First-principles data

GaPdSrZn (Cm); DFT (r2SCAN); unit cell dimension a 7.584 Å; unit-cell parameter b 4.379 Å; unit-cell parameter c 6.042 Å; density 5.997 g/cm^3; average nearest-neighbour interatomic distance 2.714 Å; average distance between Pd and its 6 nearest neighbours 2.602 Å